We ran MACE-MPA-0 (machine-learned potential) on AgIn3As2S2 [P-4m2] and found that its formation energy is -0.32 eV/atom.
When V2S5 (vanadium pentasulfide) [C2/c] (on the lattice of Ta2S5) is calculated with r2SCAN+D3(BJ), the density of states N(E) averaged over approximately E_F ± 0.4 eV is 0.394 states/eV per atom.